compound & space group & case & theory & remark & result \\
\hline
CoPdSi$_{4}$ & R$\bar{3}$m & (11$\bar{2}$0)-oriented surface, 3.9-Å-thick slab & r2SCAN meta-GGA & - & calculated band gap 0.0 eV \\
Ag$_{2}$BeSe$_{4}$Sn(100) & I$\bar{4}$ & 14.7 Å film & DFT (PBEsol) & - & surface energy 0.7 J/m² \\
CuInTe$_{2}$ (copper indium telluride) & Pmn2$_{1}$ & (100)-oriented surface, 6.6-Å-thick slab & DFT-LDA & - & electron affinity 4.4 eV \\
Mn$_{2}$Ga$_{2}$Si & P$\bar{3}$m1 & (10$\bar{1}$0)-oriented surface, 10.4-Å-thick slab & vdW-DF-cx & - & work function 4.2 eV \\
La$_{9}$InAl$_{2}$ & P4/mmm & substitutional yttrium impurity at the lanthanum site (YLa) (site 3 of 4), sublattice concentration 1/18 & SCAN+rVV10 & - & substitution energy 0.1 eV \\
CrRh2Se4 & P-1 & Ir substituting for Rh, 1 in 8 & r2SCAN meta-GGA & - & lattice constant a 3.678 Å; lattice constant b 6.518 Å; lattice constant c 6.692 Å; mean distance from the doped site to its 7 nearest neighbours 2.578 Å; change in volume per atom 0.264 % \\
BaRhGe$_{3}$ & I4mm & (100)-oriented surface, 4.5-Å-thick slab & r2SCAN meta-GGA & - & surface energy 0.8 J/m² \\
ordered Mg$_{2.5}$Zn$_{0.5}$Ag$_{2}$ & P4/mmm & (110)-oriented surface, 9.4-Å-thick slab & HSE06 hybrid DFT & - & density of states within about 0.2 eV of the Fermi level 0.286 states/eV per atom \\
Co$_{2}$Cu$_{5}$Al & R$\bar{3}$m & - & DFT (PBEsol) & - & density of states within about 0.4 eV of the Fermi level 0.674 states/eV per atom; spin polarisation near the Fermi level -46.76 %; shear modulus (Hill average) 69.92 GPa; Young's modulus (Hill average) 184.2 GPa; elastic constant C11 287.4 GPa; elastic constant C12 127.9 GPa \\
Fe$_{4}$NiAl$_{5}$ & P4/mmm & - & DFT (PBEsol) & without LO-TO splitting & highest zone-center phonon frequency 370 cm⁻¹ \\
beta-selenium dioxide & - & substitutional vanadium impurity at the selenium site (site 2 of 2), sublattice concentration 1/8 & HSE06 hybrid DFT & doubtful: it includes the strain energy of another functional's geometry & substitution energy -5.4 eV \\
CuAuF$_{5}$ & C2/c & substitutional oxygen impurity at the fluorine site (OF) (next to 1 Au), sublattice concentration 1/20 & rVV10 & - & net spin moment of the cell 5 μB; largest spin moment on one atom 0.800 μB \\
BaPtAl$_{2}$ & R3m & - & DFT (PBEsol) & - & elastic Debye temperature 239.2 K \\
YScCSe & R3m & (11$\bar{2}$0)-oriented surface, 5.4-Å-thick slab & HSE06 hybrid DFT & - & calculated smallest direct gap 1.249 eV \\
Fe$_{2}$Co & P$\bar{3}$m1 & (10$\bar{1}$0)-oriented surface, 6.9-Å-thick slab & PBEsol+DMFT & - & largest lasting moment of a d shell in the paramagnet 2.622 μB; largest instantaneous moment of a d shell 2.812 μB \\
FeSi & Pm-3m & As substituting for Fe, 1 in 16 & EV93 & - & density of states within about 0.4 eV of the Fermi level 0.624 states/eV per atom \\
Cd$_{7}$ZnSe$_{5}$Te$_{3}$ & Pm & substitutional chlorine impurity at the selenium site (ClSe) (site 2 of 5), sublattice concentration 1/10 & HSE06 hybrid DFT & - & calculated widest gap near the Fermi level 1.176 eV; calculated gap between filled and empty levels 0.000 eV \\
SiTe (silicon monotelluride) & Cmc2$_{1}$ & nanosheet, 2-layer stack & HSE06+D3 & - & calculated smallest direct gap 1.172 eV \\
Zr$_{4}$IrGa & I422 & neutral interstitial boron (B$_{i}$), 24-site supercell, all Δμ = 0 relative to the elemental phases & r2SCAN+SOC & doubtful: it includes the strain energy of another functional's geometry & formation energy 0.3 eV \\
BaMgF$_{4}$ (barium magnesium fluoride) & - & (010)-oriented slab, ~7 Å thick & DFT (PBEsol) & - & electron affinity 1.6 eV \\
cubic antiperovskite copper palladium nitride & - & substitutional arsenic impurity at the nitrogen site (AsN), sublattice concentration 1/7 & vdW-DF3-opt1 & - & density of states within about 0.4 eV of the Fermi level 0.138 states/eV per atom \\
WReSe$_{2}$S$_{2}$ & - & nanosheet & r2SCAN meta-GGA & - & mean distance to the nearest neighbour 2.429 Å; height between the outermost atoms 3.424 Å; lattice constant a 3.215 Å; lattice constant b 5.652 Å; mean distance from S to its 3 nearest neighbours 2.404 Å; mean distance from Se to its 3 nearest neighbours 2.540 Å \\
HfW$_{2}$ & P6$_{3}$/mmc & substitutional tantalum impurity at the tungsten site (TaW) (6-fold site), sublattice concentration 1/24 & r2SCAN meta-GGA & - & substitution energy 0.2 eV \\
ordered Ge$_{0.125}$Si$_{0.875}$ & P1 & substitutional phosphorus impurity at the silicon site (PSi) (site 6 of 14), sublattice concentration 1/28 & HSE06 hybrid DFT & - & calculated widest gap near the Fermi level 1.009 eV; calculated gap between filled and empty levels 0.000 eV \\
Cd$_{4}$Sn$_{5}$GeO$_{16}$ & P$\bar{1}$ & neutral oxygen monovacancy (VO) (site 4 of 8), 52-site supercell, all Δμ = 0 relative to the elemental phases & HSE06 hybrid DFT & - & formation energy 3.4 eV \\
delafossite RhPdO$_{2}$ & - & (10$\bar{1}$0)-oriented surface, 4.4-Å-thick slab & r2SCAN meta-GGA & - & density of states within about 0.2 eV of the Fermi level 0.659 states/eV per atom \\
Rb$_{2}$KCu$_{3}$As$_{2}$ & R$\bar{3}$m & - & HSE06 hybrid DFT & - & calculated widest gap near the Fermi level 2.083 eV; calculated gap between filled and empty levels 2.083 eV \\
2H-ScCuO2 & P63/mmc & Ta substituting for Sc, 1 in 8 & r2SCAN meta-GGA & - & substitution energy 4.0 eV \\
Mg$_{4}$RhAg$_{3}$ & P4/mmm & - & HSE06 hybrid DFT & - & calculated band gap 0.0 eV \\
Sn2HgS3 & I4/mmm & - & DFT-LDA & doubtful: it includes the strain energy of another functional's geometry & formation energy -0.4 eV per atom \\
Sr$_{4}$Sn$_{2}$Bi$_{5}$ & P$\bar{1}$ & neutral bismuth monovacancy (VBi) (site 3 of 3), 33-site supercell, all Δμ = 0 relative to the elemental phases & r2SCAN meta-GGA & - & formation energy 0.5 eV \\
Cu4ScInAl2S4Se4 & C2 & - & r2SCAN meta-GGA & - & hole mass (harmonic mean over directions) 0.912 m_e; energy of mixing from Cu2InAlS2Se2 and Cu2ScAlS2Se2 in the C2 structure 0.324 meV/atom \\